At the HISS level, a Ga vacancy with added H near the interface of amorphous SiO2 on amorphous InGaZnO4 (model 2) (2.4 Å into the amorphous InGaZnO4 from interface 1) (remark: one site in one model; a metastable level in HSE06; the defect moves or rebonds away from this site; includes a wider rearrangement of the stack; the same calculation in HSE06 missed its lab check) shows a thermodynamic transition level ε(+2/+1) relative to the valence band maximum of amorphous InGaZnO<sub>4</sub> of 2.27 eV and a thermodynamic transition level ε(+1/0) relative to the valence band maximum of amorphous InGaZnO<sub>4</sub> of 1.84 eV.
At the r²SCAN level, a single oxygen vacancy flanked by 2 N that substitute for 2 O, near the interface of amorphous Al<sub>2</sub>O<sub>3</sub> on amorphous InGaZnO<sub>4</sub> (0.6 Å deep in a-Al<sub>2</sub>O<sub>3</sub>, measured from interface 1) (remark: one site in one model; a metastable level in HSE06; a nearby site is lower; a lower state of another sort isn't counted; the defect moves or rebonds away from this site; includes a wider rearrangement of the stack; the same calculation in HSE06 missed its lab check) shows a thermodynamic transition level ε(+4/+3) relative to the valence band maximum of amorphous InGaZnO<sub>4</sub> of 1.45 eV.